Relaxed structures from a DFT study of these cases:
- an N vacancy with added H near the interface of Si3N4 on the polar faces of Al0.25Ga0.75N
- an N vacancy near the interface of Si3N4 on the polar faces of Al0.25Ga0.75N

They can include metastable forms and reference structures, such as a clean host or a free molecule. Learned potentials proposed many of the starting structures, and made any amorphous part.

A periodic cell (Al20Ga55H22N145Si50, charge +1, net moment 1 μB), relaxed in HSE06:
292
Lattice="11.4786 0 0 -0.4415 11.4701 0 -0.3003 -0.2072 23.7841" pbc="T T T"
H 7.2 10.438 0.001
N 10.105 1.218 0.424
N 0.047 6.616 0.531
N 6.649 2.078 0.612
N 0.736 3.459 0.69
N 9.143 4.444 0.669
N 6.132 5.116 0.8
N 2.101 8.896 0.835
N 10.546 9.714 0.804
N 4.275 11.034 0.776
N 1.627 0.446 0.87
N 4.02 2.696 0.876
N 3.122 5.811 0.921
N 8.312 7.444 0.909
N 5.234 8.076 0.916
N 7.416 10.505 0.986
Ga 8.661 2.537 1.119
Al 0.368 1.676 1.3
Ga 2.622 4.054 1.267
Ga 10.157 7.882 1.323
Al 9.214 10.984 1.302
Ga 6.44 0.29 1.439
Ga 3.348 0.918 1.405
Ga 10.976 4.851 1.355
Ga 1.79 7.036 1.365
Al 0.83 10.214 1.385
Ga 7.865 5.663 1.472
Al 4.763 6.318 1.454
Ga 6.972 8.687 1.531
Ga 3.864 9.314 1.523
Ga 5.68 3.419 1.676
N 8.705 2.514 3.136
N 0.326 1.757 3.217
N 9.2 10.944 3.212
N 2.57 4.043 3.289
N 10.955 4.833 3.264
N 10.103 7.853 3.279
N 0.85 10.094 3.295
N 6.497 0.25 3.355
N 3.465 0.962 3.361
N 7.823 5.582 3.381
N 4.819 6.345 3.373
N 1.726 7.111 3.351
N 6.934 8.64 3.438
N 3.879 9.331 3.433
N 5.674 3.369 3.519
Ga 1.66 0.456 3.907
Ga 10.063 1.257 3.889
Ga 0.809 3.52 3.915
Ga 9.186 4.287 3.911
Al 3.028 5.814 3.886
Ga 10.538 9.662 3.916
Ga 6.99 2.015 3.997
Ga 3.851 2.76 3.994
Al 6.095 5.128 4.047
Ga -0.043 6.603 3.971
Ga 8.332 7.381 3.984
Al 5.202 8.097 4.022
Al 2.116 8.857 3.991
Ga 7.432 10.455 3.966
Ga 4.308 11.158 4.04
N 10.074 1.242 5.846
N 2.989 5.836 5.821
N 1.678 0.467 5.873
N 6.98 1.962 5.928
N 3.877 2.756 5.926
N 0.77 3.546 5.876
N 9.24 4.295 5.863
N 6.103 5.071 5.904
N -0.044 6.558 5.918
N 8.329 7.376 5.911
N 5.182 8.139 5.894
N 2.147 8.855 5.888
N 10.523 9.662 5.863
N 7.403 10.468 5.91
N 4.355 11.14 5.98
Ga 0.368 1.746 6.534
Ga 8.759 2.506 6.522
Ga 5.65 3.273 6.542
Ga 2.552 4.056 6.523
Al 10.975 4.798 6.499
Ga 7.881 5.57 6.507
Ga 4.75 6.335 6.531
Al 1.711 7.09 6.477
Ga 10.11 7.883 6.528
Ga 6.965 8.653 6.512
Al 3.879 9.37 6.523
Ga 0.818 10.151 6.543
Ga 9.198 10.929 6.528
Al 6.532 0.213 6.551
Ga 3.434 0.971 6.567
N 6.527 0.215 8.443
N 10.985 4.786 8.396
N 7.829 5.554 8.434
N 1.721 7.091 8.367
N 6.939 8.628 8.45
N 3.914 9.33 8.41
N 3.414 1.001 8.522
N 0.406 1.701 8.504
N 8.752 2.502 8.453
N 5.622 3.284 8.492
N 2.602 4.007 8.476
N 4.815 6.318 8.481
N 10.102 7.911 8.465
N 0.838 10.191 8.509
N 9.203 10.917 8.479
Ga 9.199 4.31 9.033
Ga -0.044 6.598 9.017
Ga 8.311 7.361 9.02
Al 5.215 8.092 9.036
Ga 10.083 1.234 9.108
Ga 6.973 1.999 9.098
Al 3.889 2.758 9.108
Ga 0.834 3.512 9.126
Al 6.102 5.035 9.053
Ga 3.012 5.813 9.097
Ga 2.145 8.854 9.105
Ga 7.421 10.41 9.092
Ga 4.3 11.132 9.074
Al 1.706 0.453 9.16
Ga 10.552 9.694 9.186
N 6.126 4.995 10.946
N -0.02 6.634 10.94
N 8.34 7.376 10.925
N 5.208 8.079 10.921
N 10.065 1.289 11.049
N 3.899 2.76 11.004
N 9.195 4.306 10.953
N 2.961 5.834 11.041
N 4.261 11.042 11.01
N 1.68 0.446 11.079
N 7.035 1.976 11.065
N 0.818 3.489 11.122
N 2.174 8.801 11.071
N 7.426 10.407 11.052
N 10.553 9.749 11.204
Ga 10.968 4.859 11.525
Ga 6.459 0.164 11.603
Al 0.351 1.701 11.646
Al 8.785 2.572 11.581
Ga 5.665 3.223 11.635
Ga 7.86 5.613 11.584
Ga 4.78 6.263 11.565
Ga 10.097 7.893 11.601
Ga 6.98 8.589 11.57
Al 3.922 9.258 11.606
Ga 3.467 0.961 11.709
Al 1.666 7.067 11.673
Ga 2.603 4.049 11.789
Ga 9.128 11.021 11.758
Ga 0.939 10.112 11.863
H 0.243 1.49 13.225
H 3.681 1.108 13.289
N 6.096 0.02 13.438
N 8.947 2.933 13.387
N 10.803 5.187 13.451
N 8.082 5.754 13.497
N 5.01 6.086 13.464
N 1.393 7.149 13.544
N 9.992 7.799 13.493
N 6.978 8.262 13.456
N 4.057 8.675 13.557
N 5.575 3.125 13.744
N 2.958 4.254 13.668
N 9.023 -0.006 13.811
N 1.578 9.827 13.814
H -0.01 4.522 13.873
Si 9.159 4.554 13.931
H 4.265 9.607 13.948
H 6.547 3.379 13.953
Si 8.397 7.396 14.006
Si 5.487 7.598 14.045
Si -0.211 6.827 14.109
Si 4.555 4.635 14.229
H 0.458 2.636 14.302
Si 2.384 8.337 14.315
H 9.322 10.971 14.36
Si 5.62 1.346 14.477
Si 6.959 11.185 14.497
Si 8.848 1.716 14.573
N 0.562 3.376 15.006
Si 2.183 3.882 15.132
Si 0.914 10.603 15.113
N 7.272 1.379 15.166
N 1.541 0.802 15.407
N 10.689 10.647 15.531
N 9.219 4.309 15.598
N 3.373 2.728 15.737
N 8.469 7.841 15.713
N 4.668 0.468 15.795
N 10.108 1.827 15.773
N 5.691 7.64 15.757
N 6.593 10.17 15.796
N -0.375 6.775 15.862
Si 10.629 3.447 16.022
N 4.703 4.817 15.967
N 2.81 8.037 16.009
Si -0.086 0.802 16.14
Si 3.032 1.17 16.184
H 9.057 5.101 16.203
N 1.954 5.234 16.256
Si 7.038 8.577 16.285
Si 9.82 7.574 16.737
Si 4.373 7.913 16.748
N 1.299 10.018 16.752
Si 5.273 10.853 16.788
Si 4.534 3.332 16.868
H 6.422 2.056 16.967
Si 0.503 5.739 17
Si 3.436 5.371 17.07
Si -0.351 10.191 17.146
Si 2.518 9.151 17.449
N 4.251 9.558 17.389
N 11.085 4.194 17.47
N 5.692 2.358 17.617
H 6.825 6.052 17.698
N 2.61 1.341 17.844
N 10.319 8.902 17.778
N -0.129 0.304 17.864
N 9.429 6.422 17.935
N 4.046 6.685 17.958
N 7.088 8.753 18.002
N 6.835 0.107 18.051
N 3.493 3.989 18.094
H 2.031 0.612 18.23
N 0.629 6.733 18.438
H 8.768 2.128 18.506
Si 7.958 6 18.638
Si 7.372 10.345 18.727
Si 2.723 2.701 18.87
Si 10.073 3.879 18.898
Si 5.899 1.269 19.036
N 9.662 2.196 18.984
N 8.376 4.435 19.189
Si 10.595 6.496 19.219
N 2.125 8.838 19.196
Si 10.373 0.665 19.268
N 8.984 10.653 19.334
Si 10.125 9.286 19.471
Si 6.509 8.104 19.553
Si 4.274 6.252 19.668
Si 1.622 7.255 19.787
N 4.986 -0.09 19.857
N 10.961 4.955 19.925
N 3.909 2.271 20.019
N 1.398 3.002 19.98
N 5.422 4.89 20.056
N 7.523 6.859 20.096
N 4.905 7.894 20.113
N 2.572 5.845 20.15
N 9.931 7.762 20.16
N 6.644 9.728 20.167
N 6.483 2.471 20.258
Si 7.132 4.083 20.286
N -0.012 9.888 20.424
Si 1.731 10.06 20.436
N 2.168 0.317 20.465
Si 1.153 4.647 20.486
Si 4.791 9.692 20.642
Si 3.808 0.735 20.74
Si 4.976 3.339 20.665
N 10.959 0.912 21.018
Si 1.102 1.589 21.04
H -0.387 10.676 20.963
Si 8.726 7.375 21.306
N 0.721 7.334 21.41
H 0.16 8.185 21.36
N 3.145 9.843 21.543
H 7.532 0.866 21.687
Si 7.261 10.033 21.766
N 8.31 0.253 21.945
N 7.355 4.464 22.009
N 0.757 4.755 22.188
N 9.578 6.048 22.214
N 8.247 8.733 22.183
Si 9.716 1.248 22.316
H 1.824 1.845 22.342
N 9.856 3.046 22.316
N 5.548 9.993 22.277
N 4.313 0.861 22.384
N 4.828 3.555 22.361
H 5.379 6.199 22.42
Si -0.14 6.214 22.496
Si 8.909 4.478 22.679
Si 0.087 3.293 22.753
Si 5.845 4.858 22.809
Si 4.087 10.686 22.815
Si 4.797 2.158 23.318
H 1.894 8.671 23.601
H 10.184 9.474 23.566
H 7.965 7.405 23.681
H 4.953 7.933 23.682

A periodic cell (Al20Ga55H22N145Si50), relaxed in HSE06:
292
Lattice="11.4786 0 0 -0.4415 11.4701 0 -0.3003 -0.2072 23.7841" pbc="T T T"
H 7.363 10.328 0.02
N 10.199 1.182 0.434
N 0.082 6.605 0.527
N 0.788 3.435 0.687
N 9.208 4.422 0.679
N 7.037 1.99 0.809
N 6.167 5.065 0.785
N 2.164 8.895 0.834
N 10.607 9.684 0.816
N 4.342 11.07 0.797
N 1.702 0.428 0.881
N 3.979 2.727 0.914
N 3.146 5.797 0.938
N 8.355 7.394 0.924
N 5.278 8.044 0.924
N 7.501 10.423 1.013
Ga 8.792 2.499 1.233
Al 0.432 1.652 1.298
Ga 11.022 4.825 1.34
Ga 10.194 7.854 1.328
Al 9.281 10.963 1.314
Ga 6.576 0.283 1.43
Ga 3.418 0.904 1.437
Ga 2.61 4.071 1.374
Ga 1.831 7.041 1.354
Al 0.889 10.201 1.392
Ga 5.8 3.234 1.466
Ga 7.903 5.602 1.469
Al 4.805 6.27 1.456
Ga 7.021 8.636 1.548
Ga 3.935 9.324 1.508
N 0.391 1.742 3.229
N 8.831 2.514 3.248
N 9.261 10.932 3.231
N 11.013 4.826 3.264
N 10.144 7.839 3.288
N 0.899 10.085 3.304
N 6.561 0.209 3.376
N 3.523 0.955 3.382
N 5.72 3.333 3.4
N 2.601 4.046 3.351
N 7.872 5.555 3.384
N 4.859 6.326 3.375
N 1.768 7.11 3.352
N 3.929 9.32 3.428
N 6.981 8.613 3.456
Ga 1.718 0.448 3.912
Ga 10.136 1.239 3.929
Ga 7.045 2.01 3.945
Ga 0.842 3.505 3.937
Ga 9.25 4.283 3.939
Al 3.069 5.817 3.897
Ga 10.587 9.647 3.919
Ga 3.935 2.763 3.969
Al 6.131 5.07 3.993
Ga 0.004 6.591 3.968
Ga 8.371 7.351 3.983
Al 5.246 8.077 4.017
Al 2.167 8.852 3.986
Ga 7.485 10.434 3.971
Ga 4.376 11.144 4.035
N 3.021 5.836 5.831
N 1.717 0.46 5.883
N 10.124 1.224 5.884
N 7.016 1.955 5.911
N 3.919 2.752 5.916
N 0.8 3.537 5.898
N 9.281 4.297 5.893
N 6.134 5.048 5.872
N -0.007 6.55 5.923
N 8.362 7.362 5.917
N 5.215 8.127 5.895
N 2.184 8.849 5.889
N 10.562 9.649 5.872
N 7.447 10.454 5.922
N 4.392 11.129 5.985
Al 6.571 0.21 6.535
Ga 8.791 2.496 6.511
Ga 5.691 3.258 6.528
Ga 2.591 4.048 6.512
Al 11.01 4.795 6.513
Ga 7.904 5.557 6.497
Ga 4.791 6.318 6.514
Al 1.744 7.087 6.478
Ga 10.142 7.87 6.526
Ga 6.998 8.643 6.507
Al 3.914 9.363 6.518
Ga 0.855 10.144 6.542
Ga 9.236 10.914 6.538
Ga 3.476 0.967 6.556
Ga 0.408 1.736 6.55
N 6.55 0.213 8.437
N 11.008 4.786 8.41
N 7.843 5.55 8.432
N 1.739 7.091 8.371
N 6.957 8.624 8.45
N 3.933 9.327 8.409
N 3.436 1 8.519
N 0.43 1.698 8.521
N 8.772 2.499 8.453
N 5.644 3.281 8.488
N 2.624 4.005 8.475
N 4.836 6.312 8.473
N 10.121 7.908 8.468
N 0.859 10.189 8.514
N 9.224 10.911 8.492
Ga 9.214 4.307 9.025
Al 6.118 5.03 9.047
Ga -0.026 6.599 9.02
Ga 8.327 7.358 9.012
Al 5.232 8.086 9.027
Ga 10.101 1.232 9.107
Ga 6.992 1.996 9.091
Al 3.91 2.757 9.1
Ga 0.856 3.513 9.127
Ga 3.031 5.811 9.088
Ga 2.164 8.854 9.103
Ga 7.438 10.406 9.086
Ga 4.322 11.131 9.062
Al 1.73 0.452 9.161
Ga 10.572 9.691 9.187
N 9.199 4.31 10.949
N 6.13 4.997 10.943
N -0.018 6.639 10.945
N 8.342 7.381 10.921
N 5.209 8.08 10.915
N 3.905 2.764 11.001
N 2.963 5.838 11.037
N 4.266 11.044 11.002
N 1.69 0.45 11.083
N 10.07 1.292 11.052
N 7.038 1.977 11.064
N 0.822 3.494 11.124
N 2.176 8.805 11.072
N 7.429 10.409 11.051
N 10.558 9.753 11.207
Ga 10.97 4.863 11.524
Ga 6.463 0.165 11.6
Al 0.357 1.704 11.643
Al 8.786 2.577 11.575
Ga 5.67 3.227 11.633
Ga 7.863 5.618 11.575
Ga 4.782 6.265 11.558
Ga 10.096 7.899 11.6
Ga 6.978 8.592 11.563
Al 3.923 9.261 11.598
Ga 3.477 0.965 11.701
Al 1.667 7.071 11.674
Ga 2.604 4.054 11.784
Ga 9.129 11.025 11.754
Ga 0.941 10.117 11.863
H 0.246 1.496 13.221
H 3.703 1.125 13.287
N 6.073 0.021 13.432
N 8.925 2.946 13.381
N 10.784 5.201 13.449
N 6.954 8.271 13.45
N 8.063 5.767 13.49
N 4.994 6.094 13.459
N 1.371 7.164 13.543
N 9.968 7.814 13.492
N 4.035 8.685 13.551
N 5.551 3.136 13.742
N 2.935 4.268 13.665
N 8.994 0.007 13.811
N 1.557 9.843 13.814
H -0.032 4.538 13.877
Si 9.139 4.566 13.924
H 4.247 9.617 13.941
H 6.521 3.386 13.965
Si 8.371 7.409 14.003
Si 5.462 7.609 14.04
Si -0.235 6.844 14.108
Si 4.531 4.648 14.226
H 0.435 2.646 14.298
Si 2.359 8.354 14.316
H 9.293 10.987 14.362
Si 5.578 1.35 14.462
Si 6.931 11.197 14.499
Si 8.814 1.729 14.566
N 0.535 3.39 14.998
Si 2.152 3.901 15.128
Si 0.882 10.612 15.113
N 7.236 1.392 15.157
N 1.504 0.812 15.411
N 10.654 10.653 15.518
N 9.19 4.321 15.592
N 3.332 2.739 15.733
N 8.431 7.857 15.709
N 4.625 0.475 15.782
N 10.079 1.843 15.756
N 5.649 7.658 15.751
N 6.558 10.185 15.8
N -0.408 6.797 15.858
Si 10.602 3.462 16.016
N 4.667 4.832 15.963
N 2.772 8.061 16.007
Si -0.129 0.808 16.129
Si 2.994 1.182 16.189
H 9.03 5.114 16.197
N 1.921 5.26 16.244
Si 6.996 8.587 16.289
Si 9.781 7.589 16.733
Si 4.331 7.936 16.745
N 1.256 10.028 16.751
Si 5.228 10.87 16.785
Si 4.489 3.348 16.862
H 6.359 2.051 16.955
Si 0.473 5.765 16.998
Si 3.4 5.393 17.068
Si -0.395 10.201 17.14
N 4.207 9.578 17.39
N 11.058 4.223 17.455
Si 2.476 9.177 17.47
N 5.63 2.358 17.602
H 6.792 6.071 17.679
N 10.271 8.917 17.774
N -0.183 0.314 17.851
N 2.562 1.34 17.853
N 9.387 6.442 17.93
N 4.006 6.712 17.952
N 7.022 8.758 18.003
N 6.766 0.121 18.052
N 3.444 4.004 18.081
H 1.889 0.661 18.182
N 0.594 6.767 18.433
H 8.671 2.192 18.492
Si 7.911 6.019 18.633
Si 7.296 10.352 18.72
N 9.6 2.225 18.897
Si 2.659 2.721 18.861
Si 10.032 3.905 18.874
Si 5.836 1.288 19.038
Si 10.265 0.679 19.222
N 8.341 4.455 19.172
Si 10.555 6.523 19.213
N 2.067 8.896 19.219
N 8.905 10.657 19.301
Si 10.065 9.303 19.467
Si 6.451 8.122 19.571
Si 4.241 6.282 19.668
N 4.884 -0.047 19.847
Si 1.583 7.294 19.794
N 1.304 3.032 19.916
N 10.913 4.983 19.906
N 3.826 2.322 20.032
N 5.412 4.933 20.001
N 2.533 5.874 20.133
N 7.482 6.878 20.09
N 4.846 7.922 20.128
N 6.413 2.506 20.216
N 9.887 7.78 20.162
N 6.573 9.754 20.163
Si 7.113 4.08 20.279
N -0.08 9.925 20.42
Si 1.105 4.676 20.462
Si 1.652 10.133 20.487
N 2.036 0.422 20.623
Si 4.931 3.4 20.617
Si 4.719 9.74 20.657
Si 3.714 0.777 20.752
N 10.803 0.897 20.928
H -0.475 10.728 20.925
Si 0.88 1.683 21.027
Si 8.684 7.375 21.311
N 0.685 7.341 21.408
H 0.104 8.178 21.37
N 3.09 9.924 21.554
Si 7.202 10.059 21.762
N 8.259 0.249 22.027
N 7.368 4.406 22.003
N 0.73 4.739 22.162
N 9.556 6.041 22.217
N 8.176 8.738 22.162
H 7.448 0.789 22.34
Si 9.682 1.236 22.328
N 9.915 3.016 22.328
N 4.724 3.687 22.296
N 5.491 10.077 22.265
N 4.184 0.955 22.394
H 5.516 6.225 22.429
H 2.412 2.756 22.481
Si -0.156 6.194 22.496
Si 0.195 3.202 22.721
Si 8.934 4.431 22.685
Si 5.867 4.841 22.812
Si 4.063 10.812 22.836
Si 3.764 2.48 22.992
H 1.947 8.681 23.599
H 10.254 9.463 23.578
H 7.994 7.343 23.698
H 5.007 7.898 23.69

A periodic cell (Al20Ga55H21N146Si50), relaxed in r2SCAN:
292
Lattice="11.4786 0 0 -0.4415 11.4701 0 -0.3003 -0.2072 23.7841" pbc="T T T"
H 7.278 10.447 0.026
N 2.129 0.004 0.429
N 0.032 6.59 0.532
N 9.919 1.336 0.627
N 6.607 2.099 0.646
N 0.626 3.503 0.704
N 9.062 4.502 0.732
N 6.082 5.119 0.82
N 10.538 9.704 0.795
N 4.444 10.967 0.783
N 3.976 2.679 0.869
N 3.099 5.731 0.919
N 8.285 7.454 0.916
N 5.23 8.046 0.933
N 2.118 8.749 0.876
N 7.487 10.506 1.014
Ga 8.509 2.612 1.216
Ga 2.548 3.994 1.285
Ga 10.137 7.891 1.322
Ga 3.463 0.838 1.369
Ga 10.908 4.896 1.387
Ga 1.78 6.953 1.395
Al 0.857 10.149 1.373
Al 9.274 11.011 1.392
Ga 6.507 0.28 1.465
N 1.185 0.572 1.525
Al 0.076 1.904 1.51
Ga 7.793 5.702 1.52
Al 4.715 6.302 1.472
Ga 6.956 8.706 1.539
Ga 3.845 9.299 1.518
Ga 5.598 3.425 1.702
N 8.604 2.557 3.212
N 3.473 0.944 3.326
N 2.51 4.025 3.314
N 10.892 4.875 3.297
N 10.062 7.86 3.285
N 0.837 9.991 3.315
N 9.187 10.957 3.283
N 6.49 0.248 3.383
N 0.135 1.907 3.389
N 7.764 5.602 3.422
N 4.774 6.339 3.39
N 1.704 7.065 3.383
N 6.906 8.646 3.45
N 3.861 9.316 3.438
N 5.603 3.377 3.543
Ga 1.568 0.473 3.621
Ga 9.134 4.311 3.949
Al 2.996 5.785 3.914
Ga 10.536 9.662 3.936
Ga 9.948 1.283 3.989
Ga 6.914 2.025 4.034
Ga 3.785 2.729 3.998
Ga 0.748 3.587 4.001
Ga -0.081 6.626 3.99
Ga 8.304 7.394 3.999
Al 5.177 8.092 4.025
Al 2.104 8.824 4.001
Ga 7.415 10.451 3.994
Ga 4.279 11.143 4.035
Al 6.044 5.128 4.071
N 1.64 0.47 5.797
N 2.964 5.824 5.846
N 10.012 1.241 5.926
N 3.837 2.747 5.934
N 0.738 3.571 5.944
N 9.207 4.302 5.9
N 6.069 5.065 5.927
N -0.074 6.562 5.942
N 8.304 7.378 5.929
N 5.16 8.13 5.902
N 2.133 8.838 5.904
N 10.494 9.659 5.886
N 7.371 10.463 5.937
N 6.933 1.962 5.963
N 4.326 11.131 5.983
Ga 3.373 0.951 6.534
Ga 0.351 1.729 6.507
Ga 2.527 4.049 6.548
Al 10.939 4.81 6.533
Ga 7.846 5.575 6.521
Ga 4.722 6.333 6.545
Al 1.686 7.085 6.487
Ga 10.087 7.887 6.542
Ga 6.938 8.648 6.522
Al 3.856 9.364 6.523
Ga 0.805 10.173 6.502
Al 6.494 0.208 6.56
Ga 8.71 2.516 6.557
Ga 5.603 3.268 6.557
Ga 9.168 10.917 6.551
N 10.959 4.787 8.425
N 7.802 5.555 8.45
N 1.703 7.078 8.377
N 3.901 9.322 8.412
N 6.501 0.207 8.453
N 3.389 0.993 8.513
N 0.388 1.693 8.505
N 8.721 2.506 8.484
N 5.593 3.281 8.508
N 2.584 4 8.501
N 4.795 6.314 8.496
N 10.084 7.906 8.48
N 6.919 8.619 8.461
N 0.824 10.188 8.5
N 9.181 10.907 8.499
Ga 9.173 4.315 9.043
Ga -0.061 6.596 9.027
Ga 8.294 7.359 9.027
Al 5.197 8.086 9.042
Ga 10.066 1.231 9.1
Ga 6.942 1.991 9.103
Al 3.865 2.742 9.111
Ga 0.812 3.502 9.126
Al 6.08 5.029 9.061
Ga 2.995 5.805 9.105
Ga 2.129 8.848 9.089
Ga 7.399 10.402 9.092
Ga 4.27 11.127 9.069
Al 1.688 0.447 9.152
Ga 10.543 9.69 9.178
N -0.026 6.626 10.948
N 8.334 7.369 10.934
N 5.204 8.071 10.926
N 10.052 1.285 11.045
N 3.886 2.745 11.009
N 9.18 4.307 10.957
N 6.117 4.987 10.955
N 7.411 10.397 11.047
N 4.241 11.032 11.01
N 1.67 0.441 11.086
N 7.015 1.964 11.068
N 0.806 3.478 11.131
N 2.958 5.822 11.051
N 2.175 8.779 11.055
N 10.55 9.741 11.2
Ga 10.957 4.85 11.521
Ga 6.443 0.15 11.592
Al 0.334 1.691 11.644
Al 8.765 2.568 11.559
Ga 5.652 3.213 11.637
Ga 7.849 5.608 11.593
Ga 4.774 6.258 11.572
Ga 10.095 7.888 11.597
Ga 6.974 8.584 11.571
Al 3.916 9.249 11.609
Ga 3.458 0.951 11.718
Al 1.663 7.053 11.666
Ga 9.117 11.011 11.739
Ga 2.596 4.038 11.79
Ga 0.946 10.093 11.832
H 0.2 1.504 13.224
H 3.719 1.112 13.293
N 6.077 -0.021 13.425
N 8.905 2.937 13.359
N 10.798 5.168 13.449
N 8.082 5.756 13.508
N 5.026 6.081 13.47
N 1.412 7.111 13.543
N 10.013 7.788 13.489
N 7 8.267 13.459
N 4.097 8.644 13.556
N 5.582 3.118 13.735
N 2.973 4.245 13.665
N 1.684 9.786 13.738
N 9.004 -0.029 13.764
H 6.56 3.36 13.934
H -0.007 4.505 13.86
Si 9.147 4.54 13.931
H 4.282 9.585 13.943
Si 8.418 7.398 14.003
Si -0.196 6.807 14.103
Si 5.519 7.587 14.055
Si 4.573 4.629 14.226
H 0.47 2.659 14.25
Si 2.429 8.287 14.298
H 9.324 10.943 14.285
Si 5.608 1.321 14.454
Si 8.826 1.699 14.518
Si 6.953 11.158 14.473
N 0.582 3.356 15
Si 1.007 10.565 15.012
N 7.266 1.36 15.133
Si 2.2 3.867 15.126
N 1.615 0.77 15.277
N 10.761 10.581 15.321
N 10.126 1.8 15.65
N 9.217 4.278 15.599
N 3.39 2.713 15.732
N 8.495 7.842 15.709
N 4.682 0.444 15.79
N 5.723 7.631 15.771
N 6.607 10.164 15.793
Si -0.05 0.763 15.902
N -0.358 6.752 15.854
Si 10.633 3.408 16.005
N 4.724 4.811 15.966
N 2.841 8.001 15.999
Si 3.05 1.147 16.149
H 9.069 5.076 16.203
N 1.976 5.219 16.248
Si 7.068 8.579 16.291
Si 9.843 7.559 16.728
N 1.328 9.988 16.673
Si 4.395 7.9 16.754
Si 5.292 10.847 16.796
Si 4.552 3.322 16.861
H 6.458 2.071 16.973
Si 0.524 5.714 16.99
Si -0.346 10.165 16.972
Si 3.454 5.36 17.075
N -0.381 4.167 17.449
Si 2.521 9.136 17.442
N 4.261 9.549 17.393
N -0.122 0.291 17.571
N 5.717 2.364 17.616
H 6.847 6.054 17.704
N 10.362 8.914 17.731
N 2.617 1.307 17.812
N 9.446 6.417 17.932
N 6.863 0.116 18.049
N 4.064 6.676 17.965
N 7.15 8.782 17.999
N 3.495 3.965 18.081
H 2.092 0.541 18.204
N 0.654 6.717 18.422
Si 7.976 6.001 18.648
Si 7.46 10.389 18.709
H 8.704 2.104 18.86
Si 2.728 2.672 18.851
Si 10.076 3.876 18.875
Si 10.578 0.703 19.025
Si 5.918 1.276 19.04
N 9.71 2.192 18.953
N 8.384 4.437 19.214
Si 10.621 6.494 19.21
N 2.098 8.836 19.207
N 9.1 10.723 19.265
Si 10.182 9.318 19.438
Si 6.574 8.148 19.555
Si 4.305 6.267 19.679
Si 1.634 7.223 19.796
N 4.997 -0.07 19.857
N 1.376 2.934 19.936
N 10.971 4.947 19.904
N 3.915 2.272 20.01
N 5.43 4.895 20.043
N 7.563 6.881 20.096
N 9.972 7.786 20.13
N 4.962 7.931 20.096
N 2.597 5.819 20.152
N 6.754 9.778 20.164
N 6.504 2.484 20.27
Si 7.131 4.111 20.315
N 2.178 0.307 20.5
Si 1.145 4.569 20.477
N 0.007 9.903 20.487
Si 1.772 10.051 20.494
Si 0.758 1.336 20.569
Si 4.851 9.727 20.642
Si 4.975 3.346 20.663
Si 3.807 0.75 20.764
H -0.418 10.464 21.224
Si 8.78 7.391 21.303
H 7.908 0.882 21.424
N 0.739 7.26 21.428
H 0.178 8.112 21.417
N 3.212 9.835 21.555
Si 7.354 10.062 21.781
N 8.545 0.264 21.946
N 7.294 4.544 22.035
N 0.04 1.529 22.149
N 0.723 4.608 22.166
N 9.583 6.05 22.21
N 8.32 8.748 22.186
N 5.632 10.039 22.255
N 4.345 0.859 22.391
N 9.716 3.12 22.393
N 4.796 3.562 22.356
H 5.265 6.208 22.439
Si -0.128 6.13 22.511
Si 9.742 1.36 22.635
Si 8.826 4.542 22.744
Si -0.027 3.18 22.764
Si 5.776 4.885 22.835
Si 4.156 10.686 22.836
Si 4.776 2.169 23.327
H 1.887 8.57 23.64
H 10.117 9.44 23.561
H 7.93 7.396 23.685
H 4.942 7.898 23.696
